DFT results

With r2SCAN+rVV10, we obtain for a slab model of the monoclinic Hf0.5Zr0.5O2 (100) surface (P21/c, free-standing, 6 cation layers) (clean slab, biaxial strain ε = -3%, Hf planes alternating with Zr planes) (remark: not checked against measurements) a xx component of the bulk stress tensor at equal strain (x along the 5.05 Å in-plane cell vector, positive for tension) of -14.39 GPa, a tension-positive in-plane stress of the strain-matched bulk at right angles to the 5.05 Å cell edge of -8.28 GPa, an unsigned in-plane shear stress of the strain-matched bulk in the direction of the 5.05 Å cell edge of 0.01 GPa, a tensile surface stress along the 5.05 Å in-plane lattice vector (compression negative) of 2.31 N/m, a τ_⊥ (surface stress normal to the 5.05 Å cell edge, tension positive) of -1.08 N/m and an absolute value of the shear surface stress τ_xy with x parallel to the 5.05 Å lattice vector of 0.01 N/m.